Simulation summary

formula, case, theory, remark, etch product desorption energy [eV]
"Cl-covered monoclinic HfO₂(1̄11), 9.2 Cl atoms/nm²", "reaction Hf(HCOO)* + 3 Cl* → Hf vacancy + HfCl3(HCOO)(g) at a top Hf atom (originally bonded to 4 O and 3 Cl), A = 1.31 nm² per surface cell", rev-vdW-DF2//r2SCAN+rVV10, not checked against measurements; a state may be metastable; includes the strain of a crowded layer; may include a rearrangement of the surface, 1.90
β-ZrF4(100), "reaction ZrCl2* + 2 F* → Zr vacancy + ZrF2Cl2(g) at a top Zr atom (originally bonded to 6 F), 1.54 nm² cell", HSE06-D3(BJ)//r2SCAN+rVV10, not checked against measurements, 2.96
amorphous AlF3, "reaction AlH* + 2 F* → Al vacancy + AlHF2(g) at a top Al atom (originally bonded to 5 F), 1.39 nm² cell", RPBE//r2SCAN+rVV10, not checked against measurements; one site of one small amorphous model, 2.32
bare wurtzite ZnO(10-10), "reaction ZnCl2(CO)* + 2 H* (on O) → Zn vacancy holding 2 H + ZnCl2(CO)(g) at a top Zn atom (originally bonded to 3 O), 1.34 nm² cell", rev-vdW-DF2//r2SCAN+rVV10, not checked against measurements; a state may be metastable, 2.66
HfF₄ (100) surface, "reaction Hf(NH3)* + 4 F* → Hf vacancy + HfF4(NH3)(g) at a top Hf atom (originally bonded to 6 F), A = 1.52 nm² per surface cell", ωB97M-V//r2SCAN+rVV10, not checked against measurements, 4.30
fluorinated m-HfO₂(1̄11) with 18.3 F/nm², "reaction Hf(HCOO)4* → Hf vacancy + Hf(HCOO)4(g) at a top Hf atom (originally bonded to already come out onto the surface, 6.3 Å from its site, and has 6 F), restructured surface, 1.31 nm² supercell", ωB97M-V//r2SCAN+rVV10, "not checked against measurements; the surface has many rebuilt forms, and lower ones may exist; the surface is metastable, as it has a lower form", 4.78
SrF₂ (111) surface, "reaction Sr(acnac)* + F* → Sr vacancy + SrF(acnac)(g) (acnac = 4-iminopent-2-en-2-olate) at a top Sr atom (originally bonded to 7 F), A = 1.29 nm² per surface cell", ωB97M-V//r2SCAN+rVV10, not checked against measurements, 5.92
MgO(100) at zero adsorbate coverage, "reaction MgCl2(TMEDA)* + 2 H* (on O) → Mg vacancy holding 2 H + MgCl2(TMEDA)(g) (TMEDA = tetramethylethylenediamine) at a top Mg atom (originally bonded to 5 O), A = 1.41 nm² per surface cell", rev-vdW-DF2//r2SCAN+rVV10, not checked against measurements; a state may be metastable, 1.69